Calculated properties

Within LAK on r2SCAN geometries, a Ga atom (bonded to 5 O; 3.30 Å from the defect) at an O vacancy with one H 3.6 Å away (charge -1; as H on metal; the missing O was bonded to 1 In and 2 Ga; the metals nearest to the vacant site are In at 1.5 Å, Ga at 1.7 Å, In at 2.5 Å, Ga at 3.0 Å and Ga at 3.3 Å) in amorphous InGaO_x (In/Ga = 1/2) (remark: such values missed their lab check; a learned potential made the glass; metals trap two of the electrons, and in HSE06 such forms are almost never as stable as charge +1) is found to have a ⁷¹Ga quadrupole coupling constant (C_Q) of 9.1 MHz.

A Ga atom (bonded to 4 O; 3.53 Å from the defect) at an O vacancy holding one H (charge -1; as H on metal; the missing O was bonded to 1 In and 2 Zn; nearest metals Zn at 1.8 Å, Zn at 2.0 Å, In at 2.1 Å, In at 3.3 Å and Ga at 3.4 Å) in a-InGaZnO (In:Ga:Zn = 3:1:2) was studied in r2SCAN meta-GGA (remark: such values missed their lab check; a learned potential made the glass; it may ionize in a larger cell; metals trap two of the electrons, and in HSE06 such forms are almost never as stable as charge +1), where its ⁷¹Ga quadrupole coupling constant (C_Q) equals 12.3 MHz and its EFG asymmetry parameter η equals 0.82.

Within HSE06 on r2SCAN geometries, a Ga atom (bonded to 5 O at 1.82 to 2.06 Å) in a-InGaZnO (In:Ga:Zn = 3:2:1) (pristine structure from quench run 4) (remark: such values missed their lab check; a learned potential made the glass) is found to have a ⁷¹Ga quadrupole coupling constant (C_Q) of -14.7 MHz.

A Ga atom (bonded to 5 O at 1.88 to 2.01 Å) in amorphous Ga₂O₃ (pristine structure from quench run 8) was studied in r2SCAN meta-GGA (remark: such values missed their lab check; a learned potential made the glass; the sign means little, as η is near 1), where its ⁷¹Ga quadrupole coupling constant (C_Q) equals -18.1 MHz and its EFG asymmetry parameter η equals 0.98.

Within LAK on r2SCAN geometries, a Ga atom (neighbours O at 1.85, 1.87 and 1.89 Å; H at 1.56 Å; nearest metal Ga at 3.05 Å; 1.56 Å from the defect) at an O vacancy holding one H (charge -1; as H on metal; the missing O was bonded to 1 In and 2 Ga; nearest metals Ga at 1.7 Å, In at 1.8 Å, Ga at 2.2 Å, Ga at 3.2 Å and Ga at 3.3 Å) in amorphous InGaO_x (In/Ga = 1/5) (remark: such values missed their lab check; a learned potential made the glass; metals trap two of the electrons, and in HSE06 such forms are almost never as stable as charge +1) is found to have a ⁷¹Ga quadrupole coupling constant (C_Q) of -22.4 MHz and an EFG asymmetry parameter η of 0.28.

Within HSE06 on r2SCAN geometries, a Ga atom (bonded to 4 O at 1.82 to 1.95 Å) in amorphous GaZnO_x (Ga/Zn = 1/2) (pristine structure from quench run 6) (remark: such values missed their lab check; a learned potential made the glass) is found to have a ⁷¹Ga quadrupole coupling constant (C_Q) of 22.4 MHz.

Within HSE06 on r2SCAN geometries, a Ga atom (with a share of the trapped electrons; neighbours O at 1.89, 1.93 and 1.96 Å; H at 2.13 Å; nearest metal Ga at 2.51 Å; 1.59 Å from the defect) at an O vacancy holding one H (charge -1; as H on metal; the missing O was bonded to 3 Ga; nearest metals Ga at 1.6 Å, Ga at 2.1 Å, Ga at 2.2 Å, Zn at 3.2 Å and Ga at 3.6 Å) in amorphous GaZnO_x (Ga/Zn = 5/1) (remark: such values missed their lab check; a learned potential made the glass; metals trap two of the electrons) is found to have a ⁷¹Ga quadrupole coupling constant (C_Q) of -21.7 MHz and an EFG asymmetry parameter η of 0.68.

A Ga atom (bonded to 4 O; to 5 O without the defect; 2.41 Å from the defect) at an O vacancy (charge 0; the missing O was bonded to 1 In and 3 Ga; nearest metals Ga at 1.5 Å, Ga at 2.0 Å, Ga at 2.4 Å, In at 2.5 Å and Ga at 3.2 Å) in amorphous In-Ga-Zn oxide (In:Ga:Zn = 1:4:1) was studied in LAK on r2SCAN geometries (remark: such values missed their lab check; a learned potential made the glass), where its ⁷¹Ga quadrupole coupling constant (C_Q) equals 18.7 MHz.

A Ga atom (neighbours O at 1.85, 1.87, 1.91, 1.97 and 2.10 Å; nearest metal Zn at 2.71 Å; 2.73 Å from the defect) at interstitial H (charge +1; as a hydroxyl; nearest metals Zn at 2.4 Å, Ga at 2.7 Å, Zn at 2.8 Å, Ga at 2.8 Å and Zn at 2.9 Å) in amorphous InGaZnO4 of low density (5.53 g/cm³) was studied in r2SCAN meta-GGA (remark: such values missed their lab check; a learned potential made the glass; the sign means little, as η is near 1), where its ⁷¹Ga quadrupole coupling constant (C_Q) equals -14.3 MHz and its EFG asymmetry parameter η equals 0.95.

A Ga atom (bonded to 5 O; 3.69 Å from the defect) at interstitial H (charge +1; as a hydroxyl; nearest metals Ga at 2.4 Å, Zn at 2.4 Å, Ga at 2.9 Å, Zn at 3.0 Å and In at 3.3 Å) in a-InGaZnO (In:Ga:Zn = 2:1:2) was studied in LAK on r2SCAN geometries (remark: such values missed their lab check; a learned potential made the glass), where its ⁷¹Ga quadrupole coupling constant (C_Q) equals -19.3 MHz.

Within r2SCAN meta-GGA, a Ga atom (bonded to 4 O at 1.80 to 1.90 Å) (the higher in coupling of 2 such) in amorphous Ga-Zn oxide (Ga:Zn = 2:1) (defect-free, quenched sample 5) (remark: such values missed their lab check; a learned potential made the glass; the sign means little, as η is near 1) is found to have a ⁷¹Ga quadrupole coupling constant (C_Q) of 22.6 MHz and an EFG asymmetry parameter η of 0.90.

Within r2SCAN meta-GGA, a Ga atom (bonded to 4 O at 1.81 to 1.89 Å) (the higher in coupling of 2 such) in amorphous GaZnO_x (Ga/Zn = 1/1) (pristine structure from quench run 6) (remark: such values missed their lab check; a learned potential made the glass) is found to have a ⁷¹Ga quadrupole coupling constant (C_Q) of -15.9 MHz and an EFG asymmetry parameter η of 0.55.

A Ga atom (bonded to 4 O at 1.81 to 1.87 Å) (the highest in coupling of 3 such) in amorphous In-Ga-Zn oxide (In:Ga:Zn = 2:3:1) (defect-free, quenched sample 7) was studied in HSE06 on r2SCAN geometries (remark: such values missed their lab check; a learned potential made the glass), where its ⁷¹Ga quadrupole coupling constant (C_Q) equals 15.3 MHz.

A Ga atom (bonded to 5 O; 3.53 Å from the defect) at an O vacancy holding one H (charge -1; as H on metal; the missing O was bonded to 3 In and 1 Ga; nearest metals Ga at 1.7 Å, In at 2.0 Å, In at 2.4 Å, In at 2.7 Å and In at 2.9 Å) in amorphous In-Ga oxide (In:Ga = 1:1) was studied in LAK on r2SCAN geometries (remark: such values missed their lab check; a learned potential made the glass; the structure isn't a minimum in HSE06; it may ionize in a larger cell; metals trap two of the electrons, and in HSE06 such forms are almost never as stable as charge +1), where its ⁷¹Ga quadrupole coupling constant (C_Q) equals -20.5 MHz.

Within r2SCAN meta-GGA, a Ga atom (bonded to 4 O; 3.47 Å from the defect) at an O vacancy holding one H (charge -1; as H on metal; the missing O was bonded to 1 In and 2 Ga; nearest metals Ga at 1.7 Å, Ga at 2.1 Å, Ga at 2.5 Å, In at 3.2 Å and In at 3.4 Å) in a-InGaZnO (In:Ga:Zn = 1:2:1) (remark: such values missed their lab check; a learned potential made the glass; metals trap two of the electrons, and in HSE06 such forms are almost never as stable as charge +1; includes a lasting rearrangement of the glass) is found to have a ⁷¹Ga quadrupole coupling constant (C_Q) of 17.4 MHz and an EFG asymmetry parameter η of 0.23.

A Ga atom (bonded to 4 O at 1.83 to 1.88 Å) in amorphous Ga-Zn oxide (Ga:Zn = 1:5) (defect-free, quenched sample 3) was studied in HSE06 on r2SCAN geometries (remark: such values missed their lab check; a learned potential made the glass), where its ⁷¹Ga quadrupole coupling constant (C_Q) equals 16.2 MHz.

Within r2SCAN meta-GGA, a Ga atom (bonded to 4 O at 1.80 to 1.89 Å) (the higher in coupling of 2 such) in amorphous InGaO_x (In/Ga = 2/1) (pristine structure from quench run 6) (remark: such values missed their lab check; a learned potential made the glass) is found to have a ⁷¹Ga quadrupole coupling constant (C_Q) of 21.4 MHz and an EFG asymmetry parameter η of 0.28.